Calculated properties

When gold-site cadmium (Cd_Au) in AgAu (space group P-6m2) (12.5% Cd) is calculated with PBEsol, the electronic density of states near the Fermi level (within about 0.4 eV) is 0.271 states/eV per atom.

We ran HSE06 on a neutral bismuth-on-strontium antisite defect (Bi_Sr) (3-fold site) in Bi5PtSr8 (space group I-4) (28-atom cell) and found that its electronic density of states near the Fermi level (within about 0.4 eV) is 0.389 states/eV per atom.

We ran optB88-vdW on AlNi4Ta2Ge5 (space group I4/mmm) and found that its electronic density of states near the Fermi level (within about 0.4 eV) is 0.472 states/eV per atom.

We ran LDA on Cd3Y (space group Immm) and found that its electronic density of states near the Fermi level (within about 0.4 eV) is 0.336 states/eV per atom.

When Zn substituting for Ni in ScNi2 (space group Fd-3m) (3.12% Zn) is calculated with r2SCAN, the electronic density of states near the Fermi level (within about 0.4 eV) is 0.745 states/eV per atom.

When niobium-site tungsten (W_Nb) in NbB3 (space group C2/c) (8.33% W) is calculated with r2SCAN, the electronic density of states near the Fermi level (within about 0.4 eV) is 0.237 states/eV per atom.

We ran r2SCAN on the neutral tin vacancy (V_Sn) (site 2 of 2) in Sn3GaMg4 (space group P4/mmm) (32-atom cell) (remark: doubtful) and found that its electronic density of states near the Fermi level (within about 0.4 eV) is 0.393 states/eV per atom.

When titanium-site sodium (Na_Ti) (7-fold site) in Ti5Se4 (space group I4/m) (20% Na) is calculated with LDA, the electronic density of states near the Fermi level (within about 0.4 eV) is 0.831 states/eV per atom.